First-principles data

LaTlSe2 (R-3m) / r²SCAN+rVV10 / volume: 31.7 Å³ per atom
In2AgTe3I (Cm) / r²SCAN+rVV10 / volume: 36.1 Å³ per atom